{"formula": "ZrSnSi2O8", "sg": "Immm", "case": "-4.5% biaxial strain in the (001) plane", "xc": "HSE06@PBE", "calculated lowest direct bandgap [eV]": 5.519}
{"formula": "NbSi₂C₃", "sg": "No. 119", "xc": "WC", "electronic DOS in a window of about ±0.2 eV centered on the Fermi energy [states/eV per atom]": 0.431}
{"formula": "WTiN₂", "sg": "No. 187", "case": "biaxial ε_∥ = +2%, (0001) plane", "xc": "PBE", "average Fermi velocity [10⁵ m/s]": 2.619, "energy difference ΔE with respect to the unstrained lattice [meV per atom]": 16.59, "half-trace of the in-plane stress tensor (compression negative) [GPa]": 12.95}
{"formula": "cementite-type Pd₃P", "case": "-0.8% uniaxial strain parallel to [010]", "xc": "r2SCAN", "electronic DOS in a window of about ±0.4 eV centered on the Fermi energy [states/eV per atom]": 0.359, "energy difference ΔE with respect to the unstrained lattice [meV per atom]": 0.440, "uniaxial stress (+ tensile, − compressive) [GPa]": -0.978}